Simulation summary

## RhPtNi₂ (space group I-4m2, tetragonal)
optB88-vdW results
magnetic moment per atom: 0.34 Bohr magnetons per atom

## Ni₂Cu (space group I4₁/amd, tetragonal)
HISS results
magnetic moment per atom: 0.63 Bohr magnetons per atom